Calculated properties

Crystal; Method; Remark; 0 K thermochemical limit for the reaction [eV]
gas-phase dissociative electron attachment e⁻ + YCl2(NEt2) → YCl(NEt2) + Cl⁻; r2SCAN-D4//ωB97X-D3(BJ); not checked against measurements; 1.76